DFT results

| Formula | Space group | System | Theory | Remark | Result |
|---|---|---|---|---|---|
| wurtzite ZnO | P63mc | Rh on Zn's site, in its lowest form at each charge | DD-r²SCAN | not checked against measurements | defect relaxation volume in charge state +1 at E_F = E_VBM 8.0 Å³; charge-state +1 relaxation volume, Fermi level pinned to the conduction band edge 10.5 Å³; ∂E^f/∂ε_biax, (001) plane, tensile ε > 0, q = +1, E_F = VBM -183 meV/%; first derivative of the defect formation energy with respect to tensile strain, [100] uniaxial stress, q = +1, Fermi level pinned at the top of the valence band -50 meV/% |
| rhombohedral LaAlO₃ | R-3c, no. 167 | Fᵢ defect, at the energy minimum of the migration path | HSE06 | rough, as the host's stress is far from linear; depends on the cell's size; a rival form or path lies close; not checked against measurements | defect relaxation volume in charge state +1 at E_F = E_VBM 13.9 Å³; charge-state +1 relaxation volume, Fermi level pinned to the conduction band edge 12.5 Å³ |
| rutile SnO2 | P42/mnm | In on Sn's site next to Nb on Sn's site, in its lowest form at each charge | DD-r²SCAN | not checked against measurements | relaxation volume in charge state 0 2.2 Å³; dE_f/dε for biaxial strain in the (001) plane, tension positive, q = 0 -47 meV/%; slope of defect formation energy vs. axial tensile strain, uniaxial stress in the [100] direction, q = 0 -9 meV/% |
| cubic Sc₂O₃ | Ia-3, no. 206 | (v_{Sc} + Mg_{Sc}) complex, energetically preferred configuration in each charge state | r2SCAN | the spin is unsure; not checked against measurements | relaxation volume in charge state 0 1.4 Å³; min. slope of formation energy vs. (001) biaxial tensile strain across orientational variants of the defect, charge 0 -49 meV/%; max. slope of formation energy vs. (001) biaxial tensile strain across orientational variants of the defect, charge 0 26 meV/%; strain sensitivity of the defect formation energy under [110] uniaxial tensile stress, signed minimum over orientations (q = 0) -68 meV/%; strain derivative of the defect formation energy for uniaxial stress along [110] (tensile strain positive), charge state 0, maximum over defect orientations 88 meV/% |
| wurtzite GaN | - | Nb_{Ga} defect, energetically preferred configuration in each charge state | HSEsol | not checked against measurements | defect relaxation volume in charge state +2 at E_F = E_VBM 6.3 Å³; charge-state +2 relaxation volume, Fermi level pinned to the conduction band edge 18.0 Å³; ∂E^f/∂ε_biax, (001) plane, tensile ε > 0, q = +2, E_F = VBM -216 meV/%; first derivative of the defect formation energy with respect to tensile strain, [100] uniaxial stress, q = +2, Fermi level pinned at the top of the valence band -72 meV/% |
| cubic GaAs | - | (v_{As} + Ga_{As}) complex, energetically preferred configuration in each charge state | DD-r²SCAN | - | defect relaxation volume in charge state -1 at E_F = E_VBM -5.2 Å³; charge-state -1 relaxation volume, Fermi level pinned to the conduction band edge -23.5 Å³; (dE_f/dε_∥)_min over orientations, (001) biaxial strain, tension positive, q = -1, E_F = E_VBM -17 meV/%; maximum dE_f/dε over defect orientations for biaxial tensile strain in the (001) plane, q = -1, E_F at the VBM 67 meV/%; rate of change of the formation energy with uniaxial-stress tensile strain along [110], q = -1, Fermi energy at the valence band edge, lowest value over orientations -23 meV/%; upper limit over orientations of the formation energy vs. tensile strain slope, uniaxial stress along [110], charge -1, Fermi energy at the valence band edge 88 meV/% |
| bixbyite In₂O₃ | Ia-3, no. 206 | (N_{O} + Mo_{In}) complex, energetically preferred configuration in each charge state | HSE06 | not checked against measurements | defect relaxation volume in charge state +2 at E_F = E_VBM -1.5 Å³; charge-state +2 relaxation volume, Fermi level pinned to the conduction band edge 10.4 Å³; (dE_f/dε_∥)_min over orientations, (001) biaxial strain, tension positive, q = +2, E_F = E_VBM -2 meV/%; maximum dE_f/dε over defect orientations for biaxial tensile strain in the (001) plane, q = +2, E_F at the VBM 27 meV/%; rate of change of the formation energy with uniaxial-stress tensile strain along [110], q = +2, Fermi energy at the valence band edge, lowest value over orientations -29 meV/%; upper limit over orientations of the formation energy vs. tensile strain slope, uniaxial stress along [110], charge +2, Fermi energy at the valence band edge 28 meV/% |
| sapphire (Al₂O₃) | - | (Zr_{Al} + Si_{Al}) complex, energetically preferred configuration in each charge state | HSE06 | the pair may not be bound; not checked against measurements | defect relaxation volume in charge state +2 at E_F = E_VBM 8.3 Å³; charge-state +2 relaxation volume, Fermi level pinned to the conduction band edge 24.8 Å³; ∂E^f/∂ε_biax, (001) plane, tensile ε > 0, q = +2, E_F = VBM -82 meV/%; rate of change of the formation energy with uniaxial-stress tensile strain along [100], q = +2, Fermi energy at the valence band edge, lowest value over orientations -30 meV/%; upper limit over orientations of the formation energy vs. tensile strain slope, uniaxial stress along [100], charge +2, Fermi energy at the valence band edge -27 meV/% |